First-principles data

Q: What does PBEsol + non-self-consistent spin-orbit coupling on rescaled r²SCAN geometries give for Al3Zr (space group I4/mmm) (D023 structure) (remark: not checked against measurements)?
A: The bulk Sharvin conductance per unit area in the [100] direction at 300 K is 0.441 ×10¹⁵ S/m².

Task: estimate the transition-state theory on RPBE//r²SCAN+rVV10 result for the reaction NH3 → NH2* + H* (dissociative adsorption) on bare monoclinic HfO2(-111) (1.31 nm² cell) (remark: r2SCAN+rVV10 missed its lab check on barriers).
Answer: decadic logarithm of the unimolecular rate constant (s⁻¹) for reaction of the adsorbed complex at 100 °C 3.9, decadic logarithm of the unimolecular rate constant (s⁻¹) for reaction of the adsorbed complex at 200 °C 5.6, decadic logarithm of the unimolecular rate constant (s⁻¹) for reaction of the adsorbed complex at 300 °C 6.8 and decadic logarithm of the unimolecular rate constant (s⁻¹) for reaction of the adsorbed complex at 400 °C 7.6

Q: What does r²SCAN+rVV10 give for the reaction N-AlEt2* + NH3 + NH3 → N-AlEt(NH2)* + C2H6 + NH3 (co-reactant's ligand exchange; following N-H* + AlEt3 → N-AlEt2* + C2H6; the grafted Al is bonded to one N and two NH2 of the surface) on β-Si3N4(0001) with 6.0 NH2 and 6.0 NH per nm² (1.50 nm² cell) (remark: not checked against measurements)?
A: The E_rxn (non-interacting reactants to non-interacting products) is -0.58 eV, the net energy change from isolated reactants to isolated products at the most favorable site examined is -1.26 eV, the reaction energy from isolated reactants to adsorbed products (before desorption) is -1.16 eV and the combined desorption energy of both gaseous products is 0.58 eV.

Task: estimate the HISS result for Au incorporated on the Zr sublattice in monoclinic zirconium oxide (net spin moment: 0 μB for charge +1, 1 μB for charge 0) (remark: one charge is never the lowest (negative U); one vibration describes it poorly; such values missed their lab check).
Answer: effective phonon frequency ħΩ for charge state +1 in the +1/0 configuration coordinate diagram 95 meV, dimensionless Huang–Rhys coupling constant S for the defect relaxing in charge state 0 from its charge +1 geometry 86 and effective phonon frequency ħΩ for charge state 0 in the +1/0 configuration coordinate diagram 32 meV

Task: estimate the PBEsol on rescaled r²SCAN geometries result for an additional Cl atom in a-Ta50C25N25 (one cell, deepest site, neighbors: Ta (2.44 Å), Ta (2.55 Å), Ta (2.56 Å), Ta (2.76 Å), ZPE excluded) (remark: not checked against measurements; a site's energy may be too low, if the glass itself settled; a most stable site has a host atom moved to another place, and a lower one may have been missed; a learned potential made the glass).
Answer: lowest site solution energy per atom referenced to gaseous Cl2 0.02 eV

Task: estimate the optB88-vdW//rev-vdW-DF2 result for N(CH3)2 adsorbed on the (110) facet of tetragonal-phase MoSi2 terminated by molybdenum and silicon (remark: the same calculation in rev-vdW-DF2 missed its lab check).
Answer: reaction energy to form it from the gases CH4, NH3 and H2 1.00 eV

Q: What does LAK ΔSCF on r²SCAN geometries give for a Ga atom (neighbours O at 1.88, 1.92, 1.93 and 1.94 Å; H at 1.69 Å; nearest metal Ga at 2.80 Å; 1.69 Å from the defect) at an O vacancy holding one H (charge +1; as H on metal; the missing O was bonded to 4 Ga; nearest metals Ga at 1.9 Å, Ga at 2.1 Å, Ga at 2.5 Å, Ga at 2.7 Å and Ga at 3.0 Å) in amorphous In-Ga oxide (In:Ga = 1:5) (remark: not checked against measurements; a learned potential made the glass; the structure isn't a minimum in HSE06; includes a lasting rearrangement of the glass; without the cell's charged background, about 0.2 eV higher per unit of positive charge)?
A: The Ga 2p core-level shift (CLS) from the mean Ga binding energy in the pristine film is -0.08 eV.

Q: What does PBEsol give for perovskite (BaTiO3)_8 containing 2 Ba-site Bi and 2 Ti-site Sc (a single stress-free quasirandom cell with Cm symmetry, pseudocubic lattice constants a ≤ b ≤ c) (remark: not checked against measurements)?
A: The unit-cell dimension a is 3.981 Å, the unit-cell edge length b is 3.981 Å, the lattice parameter c is 4.132 Å, the cell volume divided by the number of formula units is 65.47 Å3, the ⟨B–X–B⟩ angle (B = octahedral cation, X = bridging anion) is 168.8 deg and the maximum absolute deviation of the lattice angles α, β, γ from 90° is 0.5 deg.

Q: What does ωB97M-V//ωB97X-D3(BJ) give for the gas-phase protolysis TiCl3F + HF → TiCl2F2 + HCl (remark: this method missed its lab check on activation energies)?
A: The H(TS) − H(separated reactants) at 298 K on the singlet (S = 0) surface is 25.9 kJ/mol.

Q: What does HSE06 give for interstitial Si near the interface of HfO2/SiO2 on Si(001) (2.6 Å into the amorphous SiO2 from interface 1, the upper (001) face of Si against SiO2, bonded to 2 O at charge +2, bonded to 1 O + 2 Si at charge -2) (remark: one site in one model; one charge is only metastable; includes a wider rearrangement of the stack; the defect moves or rebonds away from this site; not converged with the cell's size; this method missed its lab check; includes rebonding)?
A: The vertical CTL (-2 → -1) referenced to the Si VBM is 0.17 eV, the lattice relaxation energy following the vertical -2 → -1 transition is 1.12 eV and the configuration coordinate displacement ΔQ for the -1/-2 transition is 19.2 amu^½ Å.

Task: estimate the PBEsol result for cubic zinc-blende AlN with 16.7% of the cations substituted by Li and 16.7% by Ta (zero external stress, random alloy modelled by one Al32Li8Ta8N48 SQS) (remark: not checked against measurements).
Answer: a-axis length 4.477 Å

Task: estimate the r2SCAN result for interstitial hydrogen close to the interface between SiO2 and GaN(1-100) (d = 5.3 Å from interface 1 into GaN, 1 N bond(s) for q = +1, 3 Ga bond(s) for q = -1) (remark: one site in one model; its depth differs with its charge; the same calculation in HSE06 missed its lab check).
Answer: U_eff = E(q+1) + E(q−1) − 2E(q) at q = 0 -1.56 eV